## BaMg2AuZn (space group I4mm)
DFT (LDA) results
DOS near EF (about ±0.4 eV): 0.649 states/eV per atom

## Zr2TeSe (space group Pmc21), periodic 1/1 multilayer
r2SCAN-L results
DOS near EF (about ±0.4 eV): 0.431 states/eV per atom

## gold (space group Im-3m)
DFT (r2SCAN) results
DOS near EF (about ±0.4 eV): 0.268 states/eV per atom

## PtSn4-type IrSn4
hybrid DFT (HSE06) results
DOS near EF (about ±0.4 eV): 0.301 states/eV per atom

## NbMoS4 (space group R3m), periodic 2/2 multilayer
rVV10 results
DOS near EF (about ±0.4 eV): 0.381 states/eV per atom

## V3Cr3Sn2 (space group R32), periodic 1/1 multilayer
DFT (LDA) results
DOS near EF (about ±0.4 eV): 0.774 states/eV per atom

## RuO2 (space group Pa-3)
MS-PBEl results
DOS near EF (about ±0.4 eV): 0.493 states/eV per atom

## NbS (space group P-6m2)
DFT (r2SCAN) results
DOS near EF (about ±0.4 eV): 0.577 states/eV per atom

## W3Sn (space group Pm-3n)
DFT-PBEsol results
DOS near EF (about ±0.4 eV): 0.509 states/eV per atom

## TiAu2 (space group I4/mmm)
vdW-DF-cx results
DOS near EF (about ±0.4 eV): 0.703 states/eV per atom
spin polarization ratio near the Fermi energy: 20.96 %
highest spin moment of any atom: 0.294 μB

## W2Co5Ir5 (space group Pmma), periodic 2/2 multilayer
DFT (r2SCAN) results
DOS near EF (about ±0.4 eV): 0.864 states/eV per atom
spin polarization ratio near the Fermi energy: -25.72 %
highest spin moment of any atom: 1.596 μB

## Y5C (space group R-3m)
r2SCAN+D3(BJ)-ATM results
DOS near EF (about ±0.4 eV): 1.150 states/eV per atom

## Hf4RuRh3 (space group Amm2)
hybrid DFT (HSE06) results
DOS near EF (about ±0.4 eV): 0.317 states/eV per atom

## D019 Ti3Sn
DFT (LDA) results
DOS near EF (about ±0.4 eV): 1.277 states/eV per atom

## CeIrSi (space group I41md)
DFT (r2SCAN) results
DOS near EF (about ±0.4 eV): 2.115 states/eV per atom

## gold difluoride (space group Immm)
DFT (r2SCAN) results
DOS near EF (about ±0.4 eV): 0.303 states/eV per atom

## Pd3Cd (space group P63/mmc)
rev-vdW-DF2 results
DOS near EF (about ±0.4 eV): 0.879 states/eV per atom

## TiN (space group P-62m)
rSCAN results
DOS near EF (about ±0.4 eV): 0.661 states/eV per atom

## TaNb2In (space group P2/m), 1 + 1 superlattice
vdW-DF-cx results
DOS near EF (about ±0.4 eV): 0.729 states/eV per atom

## Ta2GaC (space group R3m)
LAK results
DOS near EF (about ±0.4 eV): 0.286 states/eV per atom

## 1T-tantalum diselenide
BEEF-vdW results
DOS near EF (about ±0.4 eV): 0.500 states/eV per atom
Voigt–Reuss–Hill shear modulus: 16.67 GPa
VRH-averaged elastic modulus E: 39.03 GPa
elastic tensor component C11: 115.7 GPa
elastic tensor component C12: 17.97 GPa
elastic tensor component C13: 0.10 GPa